1. porous OSG (SiCOH) network of composition Si27C18O45H54 with three Si atoms for every two methyl groups, reaction Si-CH3 + H2S → Si-SH + CH4 of one molecule with one Si-CH3 bond, at one 1.84 Å bond picked as typical, with the attacked Si bonded to O at 1.62, O at 1.62, O at 1.64 and C at 1.84 Å, and the leaving C to H at 1.09, H at 1.09, H at 1.09 and Si at 1.84 Å at angles of 111°, 111° and 111° to the bond: r2SCAN+rVV10 (remark: this method missed its lab check on reaction energies; the glass is a bond-switching model) ΔG of reaction with the byproduct outgassed at 25 °C, 1 bar per gas -0.49 eV, ΔG of reaction with the byproduct outgassed at 400 °C, 1 bar per gas -0.42 eV, ΔG of reaction with the byproduct outgassed at 900 °C, 1 bar per gas -0.32 eV
2. amorphous GeSe, reaction Ge-Se + HCl → Ge-Cl + H-Se of one molecule with one Ge-Se bond, at one 2.41 Å bond picked for a low transition state, with the attacked Ge bonded to 1 Se and 3 Ge, and the leaving Se to 2 Ge at an angle of 113° to the bond: r2SCAN+rVV10 (remark: this method missed its lab check on reaction energies; a learned potential made the glass; the attacked bond doesn't fully break) reaction free energy ΔG (T = 25 °C, p = 1 bar for each gas) 0.52 eV, reaction free energy ΔG (T = 400 °C, p = 1 bar for each gas) 1.03 eV, reaction free energy ΔG (T = 900 °C, p = 1 bar for each gas) 1.68 eV
3. a-ZrO2, reaction Zr-O + HBr → Zr-Br + H-O of one molecule with one Zr-O bond, one typical reaction site, bond length 2.38 Å, first shell of the attacked Zr: 6 O, of the leaving O: 4 Zr at 86°, 92° and 92° to the bond: r2SCAN+rVV10 (remark: this method missed its lab check on reaction energies; a learned potential made the glass; other bonds change too; the search is unsure in glasses with a metal; the molecule falls apart with no barrier) reaction free energy ΔG (T = 25 °C, p = 1 bar for each gas) 2.53 eV, reaction free energy ΔG (T = 400 °C, p = 1 bar for each gas) 3.17 eV, reaction free energy ΔG (T = 900 °C, p = 1 bar for each gas) 4.01 eV
4. a-TiSi2O6, reaction Si-O + NH3 → Si-NH2 + H-O of one molecule with one Si-O bond, for one 1.64 Å Si–O bond chosen for a low-energy transition state, attacked Si bonded to 4 O, leaving O bonded to 1 Si and 1 Ti with a bond angle of 140°: r2SCAN+rVV10 (remark: this method missed its lab check on reaction energies; a learned potential made the glass; the search is unsure in glasses with a metal) reaction free energy ΔG (T = 25 °C, p = 1 bar for each gas) -0.20 eV, reaction free energy ΔG (T = 400 °C, p = 1 bar for each gas) 0.40 eV, reaction free energy ΔG (T = 900 °C, p = 1 bar for each gas) 1.16 eV
5. a-Zn2SiO4, reaction Zn-O + HCl → Zn-Cl + H-O of one molecule with one Zn-O bond, one selected 1.92 Å bond with a low TS and a low product, the attacked Zn bonded to 4 O, the leaving O bonded to 1 Si and 2 Zn at 94° and 153° to the bond: r2SCAN+rVV10 (remark: this method missed its lab check on reaction energies; a learned potential made the glass; other bonds change too; the search is unsure in glasses with a metal; the molecule splits at another bond first; the attacked bond doesn't fully break; counted from a lower form of the glass) reaction free energy ΔG (T = 25 °C, p = 1 bar for each gas) -1.60 eV, reaction free energy ΔG (T = 400 °C, p = 1 bar for each gas) -1.00 eV, reaction free energy ΔG (T = 900 °C, p = 1 bar for each gas) -0.22 eV
6. a-GeSe2, reaction Se-Se + H2S → Se-SH + H-Se of one molecule with one Se-Se bond, at one 2.36 Å bond picked as typical, with the attacked Se bonded to 1 Ge and 1 Se, and the leaving Se to 1 Se and 1 Ge at an angle of 101° to the bond: r2SCAN+rVV10 (remark: this method missed its lab check on reaction energies; a learned potential made the glass) reaction free energy ΔG (T = 25 °C, p = 1 bar for each gas) 0.74 eV, reaction free energy ΔG (T = 400 °C, p = 1 bar for each gas) 1.32 eV, reaction free energy ΔG (T = 900 °C, p = 1 bar for each gas) 2.05 eV
7. amorphous InGaZnO4, reaction Zn-O + NH3 → Zn-NH2 + H-O of one molecule with one Zn-O bond, at one 1.97 Å bond picked as typical, with the attacked Zn bonded to 5 O, and the leaving O to 1 Zn and 3 In at angles of 92°, 115° and 139° to the bond: r2SCAN+rVV10 (remark: this method missed its lab check on reaction energies; a learned potential made the glass; other bonds change too; the search is unsure in glasses with a metal; the attacked bond doesn't fully break) reaction free energy ΔG (T = 25 °C, p = 1 bar for each gas) 1.99 eV, reaction free energy ΔG (T = 400 °C, p = 1 bar for each gas) 2.64 eV, reaction free energy ΔG (T = 900 °C, p = 1 bar for each gas) 3.46 eV
8. amorphous Si40O70 cell representing SiOₓ at x = 1.75, reaction Si-Si + HBr → Si-Br + H-Si of one molecule with one Si-Si bond, selected typical bond: 2.38 Å, target Si coordination: 3 O and 1 Si, leaving Si coordination: 3 O and 1 Si, angles to the bond at the leaving atom: 107°, 108°, 118°: r2SCAN+rVV10 (remark: this method missed its lab check on reaction energies; the glass is a bond-switching model) reaction free energy ΔG (T = 25 °C, p = 1 bar for each gas) 1.00 eV, reaction free energy ΔG (T = 400 °C, p = 1 bar for each gas) 1.62 eV, reaction free energy ΔG (T = 900 °C, p = 1 bar for each gas) 2.42 eV
9. a-Y2Si2O7, reaction Si-O + NH3 → Si-NH2 + H-O of one molecule with one Si-O bond, at one typical 1.64 Å bond of the attacked SiO4 unit, leaving O shared by 2 Si and 1 Y, its other bonds at 101° and 121° to this one: r2SCAN+rVV10 (remark: this method missed its lab check on reaction energies; a learned potential made the glass; other bonds change too; the search is unsure in glasses with a metal; includes a lasting rearrangement of the glass) reaction free energy ΔG (T = 25 °C, p = 1 bar for each gas) 2.03 eV, reaction free energy ΔG (T = 400 °C, p = 1 bar for each gas) 2.70 eV, reaction free energy ΔG (T = 900 °C, p = 1 bar for each gas) 3.56 eV
10. densified amorphous SiO2, reaction Si-O + H2 → Si-H + H-O of one molecule with one Si-O bond, at one 1.63 Å bond picked as typical, with the attacked Si bonded to 4 O, and the leaving O to 2 Si at an angle of 131° to the bond: r2SCAN+rVV10 (remark: this method missed its lab check on reaction energies; the glass is a bond-switching model) reaction free energy ΔG (T = 25 °C, p = 1 bar for each gas) 2.32 eV, reaction free energy ΔG (T = 400 °C, p = 1 bar for each gas) 2.79 eV, reaction free energy ΔG (T = 900 °C, p = 1 bar for each gas) 3.42 eV
11. amorphous LaAlO3, reaction Al-O + H2S → Al-SH + H-O of one molecule with one Al-O bond, at one 1.72 Å bond picked as typical, with the attacked Al bonded to 4 O, and the leaving O to 1 Al and 2 La at angles of 127° and 127° to the bond: r2SCAN+rVV10 (remark: this method missed its lab check on reaction energies; a learned potential made the glass; other bonds change too; the search is unsure in glasses with a metal; the molecule falls apart with no barrier; the attacked bond doesn't fully break; includes a lasting rearrangement of the glass) reaction free energy ΔG (T = 25 °C, p = 1 bar for each gas) 1.97 eV, reaction free energy ΔG (T = 400 °C, p = 1 bar for each gas) 2.66 eV, reaction free energy ΔG (T = 900 °C, p = 1 bar for each gas) 3.53 eV
12. amorphous Al2SiO5, reaction Al-O + NH3 → Al-NH2 + H-O of one molecule with one Al-O bond, at one 1.8 Å bond picked as typical, with the attacked Al bonded to 4 O, and the leaving O to 1 Si and 2 Al at angles of 92° and 138° to the bond: r2SCAN+rVV10 (remark: this method missed its lab check on reaction energies; a learned potential made the glass; other bonds change too; the search is unsure in glasses with a metal) reaction free energy ΔG (T = 25 °C, p = 1 bar for each gas) 2.07 eV, reaction free energy ΔG (T = 400 °C, p = 1 bar for each gas) 2.73 eV, reaction free energy ΔG (T = 900 °C, p = 1 bar for each gas) 3.57 eV
13. a-GeS2, reaction S-S + H2 → S-H + H-S of one molecule with one S-S bond, at one 2.06 Å bond picked for a low transition state, for a low product and as typical, with the attacked S bonded to 1 S and 1 Ge, and the leaving S to 1 S and 1 Ge at an angle of 101° to the bond: r2SCAN+rVV10 (remark: this method missed its lab check on reaction energies; a learned potential made the glass) reaction free energy ΔG (T = 25 °C, p = 1 bar for each gas) -0.73 eV, reaction free energy ΔG (T = 400 °C, p = 1 bar for each gas) -0.31 eV, reaction free energy ΔG (T = 900 °C, p = 1 bar for each gas) 0.25 eV
14. a-Al3O3N, reaction Al-O + NH3 → Al-NH2 + H-O of one molecule with one Al-O bond, one representative 1.86 Å bond, attacked Al coordinated by 5 O and 1 N, leaving O by 3 Al at 129° and 140° to that bond: r2SCAN+rVV10 (remark: this method missed its lab check on reaction energies; a learned potential made the glass; other bonds change too; the search is unsure in glasses with a metal; includes a lasting rearrangement of the glass) reaction free energy ΔG (T = 25 °C, p = 1 bar for each gas) 3.02 eV, reaction free energy ΔG (T = 400 °C, p = 1 bar for each gas) 3.73 eV, reaction free energy ΔG (T = 900 °C, p = 1 bar for each gas) 4.64 eV
15. a-MgSiO3, reaction Mg-O + HCl → Mg-Cl + H-O of one molecule with one Mg-O bond, one 1.88 Å Mg–O bond selected for low product energy, attacked Mg with 4 O neighbours, leaving O with 1 Si and 2 Mg neighbours at 118° and 119° to the bond: r2SCAN+rVV10 (remark: this method missed its lab check on reaction energies; a learned potential made the glass; other bonds change too; the search is unsure in glasses with a metal; the molecule splits at another bond first; the attacked bond doesn't fully break) reaction free energy ΔG (T = 25 °C, p = 1 bar for each gas) -1.18 eV, reaction free energy ΔG (T = 400 °C, p = 1 bar for each gas) -0.62 eV, reaction free energy ΔG (T = 900 °C, p = 1 bar for each gas) 0.10 eV
16. a-As2Se3, reaction Se-Se + HF → Se-F + H-Se of one molecule with one Se-Se bond, one 2.37 Å bond taken as representative, with the attacked Se bonded to 1 Se and 1 As and the leaving Se bonded to 1 Se and 1 As at an angle of 90° to the bond: r2SCAN+rVV10 (remark: this method missed its lab check on reaction energies; a learned potential made the glass) reaction free energy ΔG (T = 25 °C, p = 1 bar for each gas) 1.74 eV, reaction free energy ΔG (T = 400 °C, p = 1 bar for each gas) 2.26 eV, reaction free energy ΔG (T = 900 °C, p = 1 bar for each gas) 2.91 eV